{"formula": "gaseous CrO2(OH)(OiPr)⁻", "case": "doublet, anion of: hydroxo(isopropoxo)dioxochromium", "xc": "ωB97X-D3(BJ)", "Hirshfeld partial charge on chromium [e]": 0.64, "Hirshfeld atomic charge of each terminal O bound to the Cr centre [e]": -0.47, "OH group charge (Hirshfeld) [e]": -0.33, "q_Hirshfeld(OiPr) [e]": -0.38, "Hirshfeld atomic spin population of chromium": 0.99, "Hirshfeld spin population ρ_spin of each single-atom O substituent on the central Cr": -0.03}
{"formula": "gaseous Cr(CO)5(NCMe)⁺", "case": "doublet, cation of: (acetonitrile)pentacarbonylchromium", "xc": "ωB97X-D3(BJ)", "Hirshfeld partial charge on chromium [e]": 0.30, "least positive net Hirshfeld charge on one coordinated CO [e]": 0.08, "highest Hirshfeld charge on any carbonyl ligand [e]": 0.10, "Hirshfeld group charge of the NCMe ligand [e]": 0.27, "Hirshfeld atomic spin population of chromium": 0.88, "lowest net spin N_α − N_β on one CO ligand (Hirshfeld partitioning)": 0.01}